We ran r2SCAN+rVV10 on CdAg2SiTe2Se2 (space group Fmm2) and found that its average phonon frequency of the Ag atoms is 78 1/cm, its average phonon frequency of the Cd atoms is 88 1/cm, its average phonon frequency of the Si atoms is 330 1/cm, its average phonon frequency of the Te atoms is 112 1/cm and its average phonon frequency of the Se atoms is 146 1/cm.
When KNaMnO2 (space group Cccm) is calculated with r2SCAN+U, the average phonon frequency of the K atoms is 118 1/cm, the average phonon frequency of the Na atoms is 225 1/cm, the average phonon frequency of the Mn atoms is 205 1/cm and the average phonon frequency of the O atoms is 333 1/cm.
We ran r2SCAN on ScCu3Ba4O9 (space group Pm-3n) and found that its mean phonon frequency is 269 1/cm, its ΘD from the first moment of the phonon DOS is 516 K, its widest phononic band gap is 92 1/cm, its zero-point vibrational energy (ZPVE) is 50.0 meV per atom and its cV(298 K) is 0.388 J/g·K.
When C6H8N2 (space group P21/c) is calculated with r2SCAN+rVV10, the average phonon frequency of the C atoms is 832 1/cm, the average phonon frequency of the H atoms is 1636 1/cm and the average phonon frequency of the N atoms is 685 1/cm.
We ran r2SCAN+U on Ti2MnO5 (space group Cmcm) and found that its average phonon frequency of the Mn atoms is 203 1/cm, its average phonon frequency of the Ti atoms is 312 1/cm and its average phonon frequency of the O atoms is 426 1/cm.
When Au2BaGeSe2S2 (space group C2) is calculated with r2SCAN+rVV10, the average phonon frequency of the Ba atoms is 68 1/cm, the average phonon frequency of the Au atoms is 75 1/cm, the average phonon frequency of the Ge atoms is 203 1/cm, the average phonon frequency of the Se atoms is 150 1/cm and the average phonon frequency of the S atoms is 249 1/cm.
We ran r2SCAN on Ir2MgBa3O9 (space group P63/mmc) and found that its average phonon frequency of the Ba atoms is 99 1/cm, its average phonon frequency of the Mg atoms is 289 1/cm, its average phonon frequency of the Ir atoms is 194 1/cm and its average phonon frequency of the O atoms is 394 1/cm.
When MoTl2O4 (space group C2) is calculated with r2SCAN, the average phonon frequency of the Tl atoms is 46 1/cm, the average phonon frequency of the Mo atoms is 279 1/cm and the average phonon frequency of the O atoms is 380 1/cm.
We ran r2SCAN on RuCaF6 (space group P312) and found that its average phonon frequency of the Ca atoms is 217 1/cm, its average phonon frequency of the Ru atoms is 271 1/cm and its average phonon frequency of the F atoms is 290 1/cm.
When LiCaNiF6 (space group P-31c) is calculated with r2SCAN+U, the average phonon frequency of the Li atoms is 356 1/cm, the average phonon frequency of the Ca atoms is 219 1/cm, the average phonon frequency of the Ni atoms is 292 1/cm and the average phonon frequency of the F atoms is 287 1/cm.
We ran r2SCAN on CoNa6Se4 (space group P63mc) and found that its average phonon frequency of the Na atoms is 149 1/cm, its average phonon frequency of the Co atoms is 168 1/cm and its average phonon frequency of the Se atoms is 116 1/cm.
We ran r2SCAN on SnCu3 (space group Cmcm) and found that its average phonon frequency of the Cu atoms is 134 1/cm and its average phonon frequency of the Sn atoms is 127 1/cm.
We ran r2SCAN on PuSrCs2O6 (space group Fm-3m) and found that its average phonon frequency of the Cs atoms is 78 1/cm, its average phonon frequency of the Sr atoms is 127 1/cm, its average phonon frequency of the Pu atoms is 180 1/cm and its average phonon frequency of the O atoms is 329 1/cm.
We ran r2SCAN+U on Mn2CoSr4O9 (space group P1) and found that its average phonon frequency of the Sr atoms is 142 1/cm, its average phonon frequency of the Co atoms is 169 1/cm, its average phonon frequency of the Mn atoms is 349 1/cm and its average phonon frequency of the O atoms is 402 1/cm.
When Y5Gd11O24 (space group C2) is calculated with r2SCAN, the average phonon frequency of the Gd atoms is 146 1/cm, the average phonon frequency of the Y atoms is 191 1/cm and the average phonon frequency of the O atoms is 389 1/cm.
When InSiS3 (space group C2/m) is calculated with r2SCAN+rVV10, the average phonon frequency of the In atoms is 107 1/cm, the average phonon frequency of the Si atoms is 374 1/cm and the average phonon frequency of the S atoms is 252 1/cm.